Computed values

DFT (PBEsol) predicts that a C dopant on a N site (CN) (site 8 of 8) in InGaN2 (space group Cm, monoclinic) (on 1 of 16 sublattice sites) has a substitution energy of 3.23 eV.

DFT (r2SCAN) gives the YbNi2B2C(100) surface (space group I4/mmm, tetragonal) (slab thickness = 5.2 Å) an average distance from each atom to its closest neighbor of 1.819 angstrom, a z_max − z_min of the slab's atomic positions of 3.716 angstrom and a shortest nearest-neighbor distance of 1.442 angstrom.

DFT (PBEsol) predicts that the Sc2ZnGa(110) surface (space group Fm-3m, cubic) (slab thickness = 7.0 Å) has a vacuum work function of 4.00 eV.

DFT (PBEsol) predicts that TaW2Mo (space group P4mm, tetragonal) has a lowest zone-center optical phonon frequency (negative if imaginary) of 120.7 1/cm.

DFT (r2SCAN) gives the In6PSb5(100) surface (space group C2/m, monoclinic) (slab thickness = 12.9 Å) a surface energy γ of 0.40 J/m^2.

r²SCAN+rVV10 gives Co substituting for Ti (11-fold site) in Ti (space group P6/mmm) (1 in 36) a substitution energy of 0.29 eV.

PBEsol+DMFT predicts that Pd substituting for Fe (12-fold site) in Fe5Al8 (space group I-43m) (1 in 10) has a maximum long-time d-shell magnetic moment in the paramagnetic phase of 1.456 μB and a max. d-shell μ_inst of 2.119 μB.

r²SCAN+D3(BJ) gives Mg3BeC2 (space group Pn-3m, cubic) (remark: doubtful: the cell and its end members may not have kept one structure) a ΔE_mix vs. Fm-3m Mg2C and Fm-3m Be2C of 236.0 meV per atom.